Simulation summary

ordered InAs₀.₈P₀.₂ (R3m) was studied in DFT-r2SCAN, where its formation energy equals -0.38 eV per atom. Within r2SCAN+rVV10, VTe₃ (Cmcm) is found to have a volume of 25.2 Å³ per atom. Within DFT-HSE06, Ga₃Ir₂La (Cmcm) is found to have a calculated band gap of 0.00 eV. Within DFT-r2SCAN, the Pt₄NiCa (10-10) surface (P-6m2) is found to have an adsorption energy of whole H2O in r2SCAN of -0.91 eV. Within r2SCAN+U+rVV10, the (001) facet of copper metagermanate (CuGeO₃) (P-1) is found to have an ionization potential of 6.49 eV. Pb₅O₈ (R-3m) was studied in DFT-HSE06, where its calculated band gap equals 2.20 eV. BiTbTe (P4/nmm) was studied in r2SCAN+rVV10, where its volume equals 29.6 Å³ per atom. The (011) surface of Pt2CuSi (Pnma) was studied in DFT-r2SCAN, where its surface energy equals 1.26 J/m². AlWCo₂ (Fm-3m) was studied in DFT-r2SCAN, where its largest atomic moment equals 1.37 μB, its magnetisation equals 0.68 T, its size of the spin polarisation at Fermi level equals 88 % and its lead of parallel spins over the best other order equals 101 meV per magnetic atom. Ca₂Cs₃F₇ (I4/mmm) was studied in r2SCAN+rVV10, where its shear modulus equals 14 GPa and its Young's modulus equals 37 GPa. InBiO₄ (P2/c) was studied in r2SCAN+rVV10, where its shear modulus equals 59 GPa and its Young's modulus equals 157 GPa. Within DFT-r2SCAN, TiMoAl2Si2 (F222) is found to have a mean energy of a set of vacancies of 2.69 eV. TiSi2O6 (C2/c) was studied in DFT-r2SCAN, where its bulk modulus equals 19 GPa. Within DFT-HSE06, GaAlS3 (P-3m1) is found to have a calculated least direct gap of 2.87 eV and a calculated band gap with spin-orbit coupling of 2.80 eV. Within HSE06+D3, silver monoiodide (AgI) (I4/mmm) is found to have a net magnetic moment of 0.00 μB per atom. Within DFT-r2SCAN, Cr₄C₃N (P-6m2) is found to have a volume of 8.1 Å³ per atom.